First-principles data

HSE06 gives S substituting for O (site 2 of 3) in Al4CO4 (space group Cmc21) (6.25% S) a calculated largest spacing between adjacent energy levels near the Fermi level of 3.286 eV and a calculated energy of the lowest unoccupied state relative to the highest occupied state of 3.286 eV.